Simulation summary

Q: What does r²SCAN give for MgGa2TeS6 (space group C2/c)?
A: The conduction-band effective mass is 0.86 mₑ.